First-principles data

Crystal; Space group; System; Functional; Remark; Substitution energy E_sub [eV]
stannite Cu2HgSiTe4; -; point defect Cl_{Te}, 1/16 substitution; PET-OMat-S (machine-learned potential); -; 0.0
Cd2Zn4S3Se3; P3m1; Te substituting for S (site 1 of 3), 1 in 12; SG4; -; 0.6
LaPdZnGe2; I-4m2; Ga substituting for Zn, 1 in 5; DFT (PBEsol); -; 0.1
La2PtGe3; Pmm2; point defect Sr_{La} (next to 8 Ge and 4 Pt), 1/8 substitution; WC; doubtful: it includes the strain energy of another functional's geometry; 0.5
BaCaCdAs2; Cmc21; point defect La_{Ba}, 1/6 substitution; DFT (r2SCAN); doubtful; 0.7
SnC2O4; C2/c; P substituting for C, 1 in 12; DFT (r2SCAN); doubtful: it includes the strain energy of another functional's geometry; 0.0
ZrMoSi4C6; Pmm2; point defect Nb_{Zr}, 1/4 substitution; r²SCAN+rVV10; -; 0.6
MgMoRh2; P4/mmm; point defect Cd_{Mg}, 1/8 substitution; DFT (PBEsol); -; 0.4
PdAu2Zn5; C2/m; Pt substituting for Pd, 1 in 4; optB88-vdW; doubtful: it includes the strain energy of another functional's geometry; -0.1
orthorhombic perovskite yttrium orthoscandate; -; point defect Cr_{Sc}, 1/8 substitution; DFT (PBEsol); -; 4.0
Ga8P7As; Fmm2; Se substituting for P (site 3 of 3), 1 in 14; SevenNet-0 (machine-learned potential); -; -0.3
Sc2NiAl8; P4/mmm; point defect Zr_{Sc}, 1/8 substitution; r²SCAN+SOC; -; -0.1
ZnInSn; F-43m; point defect Li_{Zn}, 1/8 substitution; DFT (PBEsol); -; -0.7
Pt3SeS5; -; point defect Cu_{Pt} (next to 6 S) in a sheet, 1/9 substitution; hybrid DFT (HSE06); -; 2.8
Sn3GeSSe7; Cm; Sb substituting for Se (site 6 of 7), 1 in 21; rVV10; -; 0.8
Sc6RuTe2; P31m; point defect P_{Te}, 1/6 substitution; r²SCAN+SOC; doubtful: it includes the strain energy of another functional's geometry; -0.5